First-principles data

r2SCAN meta-GGA predicts that the (110) B1 lead(II) sulfide surface (10.6-Å-thick slab) has an IP of 4.46 eV. As measured, PbS (Fm-3m) has an ionisation energy of 5 eV (photoemission threshold).